formula; symmetry; case; functional; remark; electron capture barrier Eb (classical, CCD, initial charge state q = +1) [eV]; Marcus barrier for electron capture in charge state +1 [eV]
beta-Ga2O3; C2/m; Li on Ga's site next to a vacancy of O, on the Ga site with 4 O neighbours at a mean 1.84 Å and the O site with 3 Ga neighbours at a mean 1.91 Å, net spin 1 μB at charge +1 and 0 μB at charge 0; DD-r²SCAN; such barriers missed their lab check, and real ones can be far lower; 0.87; 1.03